Calculated properties

We ran r2SCAN with a full core hole on an O atom (of a hydroxyl; neighbours Ga at 1.89 Å (which has 4 O), Zn at 2.03 Å (4 O); H at 0.984 Å; 0.98 Å from the defect) at interstitial H (charge +1; as a hydroxyl; nearest metals Ga at 2.3 Å, Ga at 2.4 Å, Zn at 2.6 Å, Zn at 2.6 Å and Ga at 2.9 Å) in non-crystalline InGaZnO$_4$ (1 eV broadening, energies calibrated against the measured ZnO peak) (remark: not checked against measurements; a learned potential made the glass) and found that its peak cross-section of the O K-edge absorption (1st of 2 peaks) is 1.28 Mb and its peak cross-section of the O K-edge absorption (2nd of 2 peaks) is 1.29 Mb.
We ran HSE06 on an iron substitutional on silicon in sinoite (Si$_2$N$_2$O) (charge +1, spin 3/2, about C1 symmetry, nucleus: O with 1 Si at 1.64 Å and 1 Fe at 1.74 Å, 1.74 Å from the atom with the most spin) (remark: the ground state is unsure) and found that its isotropic ¹⁷O hyperfine coupling a is -18.7 MHz, its axial ¹⁷O hyperfine coupling b (A∥ = a + 2b) is -5.54 MHz, its quadrupole coupling eQVzz/h of ¹⁷O is -3.89 MHz, its field-gradient asymmetry η is 0.36, its net spin on the atom (in its Voronoi cell) is 0.177 electrons and its net s spin on the atom (in its PAW sphere) is 0.007 electrons.
We ran HSE06 on a niobium substitutional on silicon in 4H-SiC (site 2a, first coordination shell 4 × C, average site–C distance 1.88 Å) (remark: less sure for a partly filled d or f shell; the host's gap may be too narrow) and found that its transition level above valence band (+1/0) is 2.09 eV, its transition level below conduction band (+1/0) is 1.04 eV, its transition level above valence band (0/-1) is 2.78 eV and its transition level below conduction band (0/-1) is 0.36 eV.
When one triplet O2 molecule in amorphous SiO2 of ordinary density, built by bond switching (at one cell's lowest site, centred 3.25 Å from the nearest atom of the undisturbed glass, closest contact O to O 3.19 Å) is calculated with r2SCAN+rVV10 (remark: not checked against measurements; the glass is a bond-switching model; the search can miss sites where the gas takes an electron or reacts), the solution energy (from the free gas, negative if bound) is -0.30 eV and the zero-point correction to the solution energy is 0.01 eV.
When an extra Rh atom in amorphous Ni50Ta50 (relaxed from the largest voids, mean over sites) is calculated with r2SCAN (remark: this method missed its lab check; a learned potential made the glass; other atoms move most in some hops; single hops understate the barrier to diffusion), the barrier of the easiest single hop is 1.72 eV.
When a free-standing (010) film of 10 cation layers cut from β (C2/m) Ga2O3 (indexed on a 12.2 × 3.0 × 5.8 Å cell, with 3 HCl taken up on each face per 69 Å² cell) is calculated with r2SCAN+rVV10 (remark: not checked against measurements), the surface energy (mean of both faces, relative to the crystal and free HCl at 0 K) is 0.25 J/m2, the energy relative to the bulk β (C2/m) phase and free HCl at 0 K is 54.7 meV per cation and the energy change from the bare film (per HCl taken up, negative if favorable) is -2.197 eV.
We ran LAK on r2SCAN geometries on nitrogen-doped silicon (Fd-3m) with a substitutional dopant concentration of 3.9×10²⁰ cm⁻³ (0.781 at.%) (periodic doping, neutral charge state, lattice vectors held at pristine r2SCAN values, 3m symmetry at the dopant, SOC off) (remark: not checked against measurements; another form is close in energy, and other methods may prefer it) and found that its shift on doping of the lowest level into which the valence band edge splits (majority spin) is -0.031 eV, its spectral weight of the lowest level into which the valence band edge splits (majority spin) is 63 %, its shift on doping of the second-lowest level into which the valence band edge splits (majority spin) is 0.064 eV and its spectral weight of the second-lowest level into which the valence band edge splits (majority spin) is 29 %.
When the reaction CuO(cod)* → Cu(cod)* + O* on Cu(111) (cod: 1,5-cyclooctadiene) is calculated with harmonic transition-state theory on rev-vdW-DF2 (remark: this method missed its lab check on barriers; the saddle has no imaginary mode on a rigid slab), the log10 of the forward rate constant in s⁻¹ (200 °C) is 11.4, the log10 of the forward rate constant in s⁻¹ (300 °C) is 11.6, the log10 of the forward rate constant in s⁻¹ (400 °C) is 11.7 and the log10 of the backward rate constant in s⁻¹ (300 °C, per site at unit coverages) is 12.9.
When the recoil ejection of F from the surface of H-terminated Si(111) (initially one H per surface Si) with 7.8 H atoms per nm² replaced by F (F recoil perpendicular to and away from the surface, outermost site, 1 F–Si surface bond, cell area 1.15 nm², 0 K) is calculated with RPBE on r2SCAN geometries (remark: the same calculation in r2SCAN missed its lab check on differences between elements' cohesive energies), the frozen-atom removal energy (to take neutral F far away with every atom frozen) is 5.50 eV.
We ran LDA on antipolar orthorhombic (Pbca) HfO2 (clamped to the polar phase's (111) plane at +2% biaxial strain, in its own lowest orientation) (remark: not checked against measurements) and found that its shortest edge of the pseudocubic cell is 5.004 Å, its middle edge of the pseudocubic cell is 5.037 Å and its longest edge of the pseudocubic cell is 5.220 Å.
We ran RPBE//rev-vdW-DF2 on the dissociation of adsorbed cyclo[CH(O)CHCHCHCHCH] into adsorbed C$_6$H$_6$ and O on the Ru(0001) surface and found that its activation barrier from the adsorbed reactant is 0.54 eV.
We ran LAK on r2SCAN geometries on an O atom (bonded to 1 In and 3 Zn; 3.46 Å from the defect) at an O vacancy (charge 0; the missing O was bonded to 2 In and 2 Zn; nearest metals In at 1.4 Å, Zn at 2.2 Å, Zn at 2.6 Å, Zn at 2.6 Å and In at 2.7 Å) in amorphous In-Ga-Zn oxide (In:Ga:Zn = 5:1:6) (remark: such values missed their lab check; a learned potential made the glass) and found that its quadrupole coupling C_Q of ¹⁷O is -1.06 MHz.
When gaseous CH3NCCHC(CH3)NCH3 is calculated with ωB97M-V//ωB97X-D3(BJ) (remark: not checked against measurements), the adiabatic electron affinity is 0.06 eV.
When gaseous Al(CH2tBu)Cl (name: chloro(neopentyl)aluminium) is calculated with ωB97M-V//ωB97X-D3(BJ) (remark: not checked against measurements), the adiabatic electron affinity is 1.64 eV.
When the fragmentation of surface-bound Al(N(CH3)2)Cl2 into AlCl2 and N(CH3)2 adsorbates on the aluminum-terminated (100) facet of RuAl is calculated with harmonic transition-state theory on rev-vdW-DF2 (remark: this method missed its lab check on barriers), the log10 of the forward rate constant in s⁻¹ (200 °C) is 0.1, the log10 of the forward rate constant in s⁻¹ (300 °C) is 2.5, the log10 of the forward rate constant in s⁻¹ (400 °C) is 4.2, the log10 of the backward rate constant in s⁻¹ (300 °C, per site at unit coverages) is 11.5 and the log10 of the reaction probability per collision from the gas (300 °C) is 0.0.
When HexSH adsorbed on bare Mo(110) (molecularly adsorbed at 0.89 per nm²) is calculated with r2SCAN+rVV10 (remark: this method missed its lab check; at best metastable, as a reacted form is lower in r2SCAN+rVV10), the adsorption energy (negative if bound) is -2.25 eV.